Simulation summary

Na3Ce2PuS6 (#12) was studied in r2SCAN shifted to the HSE06 gap, where its refractive index at 589 nm nearly normal to the ab plane equals 2.03, its refractive index along the b axis at 589 nm equals 2.19 and its real part of the refractive index at 589 nm with the electric field 3° off the a axis equals 2.23.
C15H13MnN2O4 (#2) was studied in r2SCAN+rVV10 shifted to the HSE06 gap, where its 589 nm refractive index for polarization 39° off the c-axis equals 1.76, its n(589 nm, E nearly ⊥ ac) equals 2.04 and its real part of the refractive index at 589 nm with the electric field 47° off the a axis equals 2.12.
Within r2SCAN shifted to the HSE06 gap, MgV2Te2O10 (P-1) is found to have a real part of the refractive index at 589 nm with the electric field 33° off the a axis of 2.26, a 589 nm refractive index for polarization 55° off the c-axis of 2.39 and an index of refraction at 589 nm along a principal axis tilted 33° from b of 2.57.
beta-BaHf(PO4)2 was studied in r2SCAN shifted to the HSE06 gap, where its refractive index perpendicular to the c axis at 589 nm equals 1.67 and its refractive index n_c at 589 nm equals 1.70.
NaMoF6 (#12) was studied in r2SCAN+U shifted to the HSE06 gap, where its real part of the refractive index at 589 nm with the electric field 47° off the a axis equals 1.53, its 589 nm refractive index for polarization 12° off the c-axis equals 1.54 and its refractive index along the b axis at 589 nm equals 1.55.
Within r2SCAN+rVV10 shifted to the HSE06 gap, YAuS2 (#166) is found to have a refractive index perpendicular to the c axis at 589 nm of 2.36 and a refractive index n_c at 589 nm of 2.71.
Within r2SCAN+U shifted to the HSE06 gap, InWO4 (#65) is found to have a refractive index n_a at 589 nm of 2.54, a refractive index along the b axis at 589 nm of 2.19 and a refractive index n_c at 589 nm of 2.45.
K2La2SnS6 (C2/m) was studied in r2SCAN+rVV10 shifted to the HSE06 gap, where its index of refraction at 589 nm for light polarized perpendicular to the ab-plane equals 2.19, its refractive index n_a at 589 nm equals 2.47 and its refractive index along the b axis at 589 nm equals 2.47.
Gd2SCl4 (#15) was studied in r2SCAN shifted to the HSE06 gap, where its refractive index along the b axis at 589 nm equals 2.02, its refractive index at 589 nm nearly normal to the bc plane equals 2.04 and its 589 nm refractive index for polarization 4° off the c-axis equals 2.08.
BaNi2In8O15 (#36) was studied in r2SCAN+U shifted to the HSE06 gap, where its refractive index n_a at 589 nm equals 2.05, its refractive index along the b axis at 589 nm equals 2.07 and its refractive index n_c at 589 nm equals 2.06.
C12H12BN8Tl (#2) was studied in r2SCAN+rVV10 shifted to the HSE06 gap, where its index of refraction at 589 nm along a principal axis tilted 53° from b equals 1.80, its real part of the refractive index at 589 nm with the electric field 30° off the a axis equals 1.82 and its 589 nm refractive index for polarization 21° off the c-axis equals 1.86.
Within r2SCAN+rVV10 shifted to the HSE06 gap, Cs4GeS4 (#137) is found to have a refractive index perpendicular to the c axis at 589 nm of 1.99 and a refractive index n_c at 589 nm of 1.98.
Within r2SCAN+U+rVV10 shifted to the HSE06 gap, C18H30Ni2O24Zn (C2) is found to have a 589 nm refractive index for polarization 13° off the c-axis of 1.52, a real part of the refractive index at 589 nm with the electric field 34° off the a axis of 1.80 and a refractive index along the b axis at 589 nm of 1.83.
Within r2SCAN shifted to the HSE06 gap, PbScO2F (P4mm) is found to have a refractive index perpendicular to the c axis at 589 nm of 2.22 and a refractive index n_c at 589 nm of 2.08.
Within r2SCAN+U shifted to the HSE06 gap, RaSr3Mn4O12 (#187) is found to have a refractive index perpendicular to the c axis at 589 nm of 2.37 and a refractive index n_c at 589 nm of 2.53.
flinkite (Mn3(AsO4)(OH)4) was studied in r2SCAN+U shifted to the HSE06 gap, where its refractive index n_a at 589 nm equals 1.82, its refractive index along the b axis at 589 nm equals 1.79 and its refractive index n_c at 589 nm equals 1.86. Measurements on it find a refractive index of 1.801 (flinkite, at 589 nm).
C12H10Cl3N2Sb (#2) was studied in r2SCAN+rVV10 shifted to the HSE06 gap, where its 589 nm refractive index for polarization 39° off the c-axis equals 1.78, its index of refraction at 589 nm along a principal axis tilted 44° from b equals 2.07 and its real part of the refractive index at 589 nm with the electric field 28° off the a axis equals 2.46.
Within r2SCAN shifted to the HSE06 gap, Na2In2TeS6 (#12) is found to have a refractive index at 589 nm nearly normal to the ab plane of 2.86, a real part of the refractive index at 589 nm with the electric field 5° off the a axis of 3.23 and a refractive index along the b axis at 589 nm of 3.33.
Within r2SCAN shifted to the HSE06 gap, CaCu4S3 (Cmcm) is found to have a refractive index n_a at 589 nm of 3.23, a refractive index along the b axis at 589 nm of 3.23 and a refractive index n_c at 589 nm of 3.08.
K2EuF6 (Immm) was studied in r2SCAN shifted to the HSE06 gap, where its refractive index n_a at 589 nm equals 0.74, its refractive index along the b axis at 589 nm equals 1.83 and its refractive index n_c at 589 nm equals 2.57.
Within r2SCAN shifted to the HSE06 gap, Na2CaCdAs2 (Pmc21) is found to have a refractive index n_a at 589 nm of 3.63, a refractive index along the b axis at 589 nm of 3.52 and a refractive index n_c at 589 nm of 3.54.
Y2Zr2O7 (#12) was studied in r2SCAN shifted to the HSE06 gap, where its index of refraction at 589 nm for light polarized perpendicular to the ab-plane equals 1.85, its refractive index along the b axis at 589 nm equals 1.87 and its refractive index n_a at 589 nm equals 1.89.
Within r2SCAN+rVV10 shifted to the HSE06 gap, C16H24Br2N4O2S2 (#2) is found to have a real part of the refractive index at 589 nm with the electric field 8° off the a axis of 1.71, a 589 nm refractive index for polarization 20° off the c-axis of 1.82 and an index of refraction at 589 nm along a principal axis tilted 37° from b of 1.94.
RbNa2H3 (#71) was studied in r2SCAN shifted to the HSE06 gap, where its refractive index n_a at 589 nm equals 1.68, its refractive index along the b axis at 589 nm equals 1.66 and its refractive index n_c at 589 nm equals 1.69.